| Formula | Symmetry | Case | Theory | Result |
|---|---|---|---|---|
| monoclinic Y6SnGe2S3 | #12 | - | r2SCAN | nearest-neighbour Y–S distance 2.81 Å; nearest-neighbour Y–Ge distance 2.86 Å; nearest-neighbour Y–Sn distance 2.98 Å |
| monoclinic KUBS4 | #11 | - | r²SCAN shifted to the HSE06 gap | theoretical offset of the absorption onset above the band gap 0.16 eV; absorption threshold for vertical transitions at α = 10 μm⁻¹ 3.31 eV; direct contribution to the absorption coefficient at 589 nm 0.72 per μm; ideal PCE at 0.5 μm absorber thickness (direct transitions only) 18.8 % |
| monoclinic Rb2CrI5 | #8 | - | r²SCAN+U+rVV10 shifted to the HSE06 gap | static index of refraction (electronic only) 2.07; electronic dielectric constant 4.29; n at 589 nm 2.15; optical birefringence (λ → ∞) 0.153; birefringence (λ = 589 nm) 0.240; absorption threshold for vertical transitions at α = 1 μm⁻¹ 1.66 eV |
| LaCoAl | P21/c | - | r2SCAN | number of electrons in occupied 3p states per Al atom 2.1; DOS-weighted average of E − EF over occupied Al 3p states -2.08 eV |
| monoclinic Rb3VO3S | #11 | - | r2SCAN | effective mass of electrons 5.50 mₑ |
| triclinic RbRhAs2O7 | #2 | - | r2SCAN | E above hull 0.0 meV/atom; cohesion energy 4.27 eV atom⁻¹; crystal density 4.68 g/cc |
| orthorhombic YZn5Ga2 | #71 | - | r2SCAN | formation enthalpy -0.27 eV atom⁻¹ |
| trigonal Zr2O | #162 | - | r2SCAN | volume-normalised absorption cross-section of a small spherical particle in water over 400–700 nm 13 μm²/μm³; volume-normalised absorption cross-section of a small spherical particle in water over 700–1350 nm 4.8 μm²/μm³ |
| rhombohedral yttrium nickelate | #167 | - | r²SCAN+U | number of electrons in occupied 4d states per Y atom 1.1; DOS-weighted average of E − EF over occupied Y 4d states -3.65 eV; number of electrons in occupied 3d states per Ni atom 8.0; DOS-weighted average of E − EF over occupied Ni 3d states -3.88 eV; number of electrons in occupied 2p states per O atom 5.0; DOS-weighted average of E − EF over occupied O 2p states -3.33 eV |
| δ-U2Ti | - | - | r2SCAN | energy width ΔE of the hyperbolic window 0.00 eV; mean ε2 over 800–2500 nm (interband only, no Drude term) 87 |
| Gd2YIrAu2In3 | Amm2 | 193Ir Mössbauer spectrum | r2SCAN | δIS (Ir, rel. to Ir metal) 0.38 mm/s |
| tetragonal Sr2Pd4AgSb3 | #115 | - | r2SCAN | λ_dip (reflectance) 680 nm; R at the reflectance dip 49 % |